Simulation summary

GaInSSe (P2/m), (100) surface plane, 14.2 Å thick layer; LDA; WF: 5.30 eV
Rh3Ru (P4/mmm), (110) surface plane, 3.8 Å thick layer; PBEsol; WF: 5.25 eV